Task: estimate the OFR2 result for IrCs$_2$ClBr$_5$ (I4mm).
Answer: computed VBM–CBM gap 0.00 eV

Task: estimate the sX-LDA result for wurtzite magnesium telluride (P6$_3$mc).
Answer: computed VBM–CBM gap 3.06 eV
In the lab, MgTe (P63mc) shows a band gap of 3.49 eV (β, wurtzite, direct).

Task: estimate the TASK result for B2PSb (R3m) (+0.5% uniaxial strain along [0001]).
Answer: computed VBM–CBM gap 0.48 eV

Q: What does evGW0@r²SCAN give for InGa3P3As (R3m)?
A: The computed VBM–CBM gap is 1.31 eV.